{"formula": "platinum digermanide (110) (Pnnm) contact on platinum diarsenide (110) (Pa-3)", "xc": "r2SCAN+rVV10 with HSE06 band edges", "remark": "this method failed a lab check: a barrier's change between two metals on one substrate", "n-type barrier height [eV]": 0.292}
{"formula": "I4/mcm CuAl2(110) on Fm-3m YN(100)", "xc": "r2SCAN+rVV10 with HSE06 band edges", "remark": "this method failed a lab check: a barrier's change between two metals on one substrate", "n-type barrier height [eV]": -0.383, "p-type barrier height [eV]": 1.45}
{"formula": "InAlP2 (110) covered by zirconium disilicide", "xc": "r2SCAN with HSE06 band edges", "remark": "this method failed a lab check: a barrier's change between two contacts on one III–V crystal; this method failed a lab check: a barrier's change between two nitrides or other such compounds on Si or Ge", "n-type barrier height [eV]": 0.923, "p-type barrier height [eV]": 1.31}
{"formula": "niobium arsenide (101) (I4_1md) contact on InGaO3 (10-10) (P6_3/mmc)", "xc": "r2SCAN+rVV10 with HSE06 band edges", "remark": "this method failed a lab check: a barrier's change between two metals on one substrate", "n-type barrier height [eV]": 0.0798, "p-type barrier height [eV]": 3.22}
{"formula": "LaCd (111) (Pm-3m) contact on CaMg2Bi2 (0001) (P-3m1)", "xc": "r2SCAN+rVV10 with HSE06 band edges", "remark": "this method failed a lab check: a barrier's change between two metals on one substrate", "n-type barrier height [eV]": 0.387}
{"formula": "aluminum antimonide (001) covered by yttrium antimonide", "xc": "r2SCAN with HSE06 band edges", "remark": "this method failed a lab check: a barrier's change between two contacts on one III–V crystal; this method failed a lab check: a barrier's change between two nitrides or other such compounds on Si or Ge", "n-type barrier height [eV]": 1.46, "p-type barrier height [eV]": 0.115}
{"formula": "monolayer MoTe2 on VN(100)", "xc": "r2SCAN+rVV10 with HSE06 band edges", "remark": "this method failed a lab check: a barrier's change between two contacts, against spectra", "n-type barrier height [eV]": 0.339, "p-type barrier height [eV]": 1.04}
{"formula": "SrMg (110) (Pm-3m) contact on AlWO4 (20-1) (C2/m)", "xc": "r2SCAN+rVV10 with HSE06 band edges", "remark": "this method failed a lab check: a barrier's change between two metals on one substrate", "n-type barrier height [eV]": 0.327, "p-type barrier height [eV]": 2.00}
{"formula": "palladium (111) (Fm-3m) contact on Zn2PN3 (100) (Cmc2_1)", "xc": "r2SCAN+rVV10 with HSE06 band edges", "remark": "this method failed a lab check: a barrier's change between two metals on one substrate", "n-type barrier height [eV]": 2.49, "p-type barrier height [eV]": 1.72}
{"formula": "I4/mmm In(101) on R-3m SnSb2Te4(0001)", "xc": "r2SCAN+rVV10 with HSE06 band edges", "remark": "this method failed a lab check: a barrier's change between two metals on one substrate", "n-type barrier height [eV]": -0.287, "p-type barrier height [eV]": 0.505}
{"formula": "platinum (111) (Fm-3m) contact on cadmium sulfide (111)A (F-43m)", "xc": "r2SCAN+rVV10 with HSE06 band edges", "remark": "this method failed a lab check: a barrier's change between two metals on one substrate", "n-type barrier height [eV]": 1.16, "p-type barrier height [eV]": 0.945, "measured": "Pt on CdS: Schottky barrier for electrons = 1.1 eV (n-type)"}
{"formula": "tantalum (110) bonded to baddeleyite-type hafnium oxide (−111)", "xc": "r2SCAN+rVV10 with HSE06 band edges", "n-type barrier height [eV]": 1.75}
{"formula": "sodium (110) bonded to yttrium oxyfluoride (0001)", "xc": "r2SCAN+rVV10 with HSE06 band edges", "n-type barrier height [eV]": 1.42}
{"formula": "Pm-3m Ti3AlN(100) on R-3m NaInSe2(10-14)", "xc": "r2SCAN+rVV10 with HSE06 band edges", "remark": "this method failed a lab check: a barrier's change between two metals on one substrate", "n-type barrier height [eV]": -0.219, "p-type barrier height [eV]": 2.00}
{"formula": "palladium (100) (Fm-3m) contact on alumina (100) (C2/m), lattice match 2", "xc": "r2SCAN+rVV10 with HSE06 band edges", "remark": "this method failed a lab check: a barrier's change between two metals on one substrate", "n-type barrier height [eV]": 3.01, "p-type barrier height [eV]": 3.63}
{"formula": "ruthenium (0001) bonded to Ca-terminated calcium stannate (010)", "xc": "r2SCAN+rVV10 with HSE06 band edges", "n-type barrier height [eV]": 0.612}
{"formula": "Pm-3m ThRh3(110) on Pm-3m CsBr(110)", "xc": "r2SCAN+rVV10 with HSE06 band edges", "remark": "this method failed a lab check: a barrier's change between two metals on one substrate", "n-type barrier height [eV]": 1.47, "p-type barrier height [eV]": 4.09}
{"formula": "Cr3Si on ZnS(110)", "xc": "r2SCAN with HSE06 band edges", "remark": "this method failed a lab check: a barrier's change between two contacts on one III–V crystal; this method failed a lab check: a barrier's change between two nitrides or other such compounds on Si or Ge", "n-type barrier height [eV]": 1.55, "p-type barrier height [eV]": 1.80}
{"formula": "single-layer platinum diselenide/Td-MoTe2 interface", "xc": "r2SCAN+rVV10 with HSE06 band edges", "remark": "this method failed a lab check: a barrier's change between two contacts, against spectra", "n-type barrier height [eV]": 0.809, "p-type barrier height [eV]": 0.932}
{"formula": "copper (111) (Fm-3m) contact on beryllium silicon nitride (100) (Pna2_1)", "xc": "r2SCAN+rVV10 with HSE06 band edges", "remark": "this method failed a lab check: a barrier's change between two metals on one substrate", "n-type barrier height [eV]": 3.78, "p-type barrier height [eV]": 2.72}
{"formula": "silicon (111) covered by tantalum", "xc": "r2SCAN with HSE06 band edges", "n-type barrier height [eV]": 0.420, "p-type barrier height [eV]": 0.699, "measured": "Ta on Si: Schottky barrier for electrons = 0.59 eV (n-type, approximate typical value, thin silicide layer forms at interface)"}
{"formula": "molybdenum diphosphide (010) (Cmc2_1) contact on magnesium fluoride (110) (P4_2/mnm)", "xc": "r2SCAN+rVV10 with HSE06 band edges", "remark": "this method failed a lab check: a barrier's change between two metals on one substrate", "n-type barrier height [eV]": 3.36, "p-type barrier height [eV]": 6.27}
{"formula": "beryllium telluride (001) covered by PdIn", "xc": "r2SCAN with HSE06 band edges", "remark": "this method failed a lab check: a barrier's change between two contacts on one III–V crystal; this method failed a lab check: a barrier's change between two nitrides or other such compounds on Si or Ge", "n-type barrier height [eV]": 1.76, "p-type barrier height [eV]": 0.646}
{"formula": "Nb3Pt (111) (Pm-3n) contact on Ca2AsI (0001) (R-3m)", "xc": "r2SCAN+rVV10 with HSE06 band edges", "remark": "this method failed a lab check: a barrier's change between two metals on one substrate", "n-type barrier height [eV]": 1.05, "p-type barrier height [eV]": 1.05}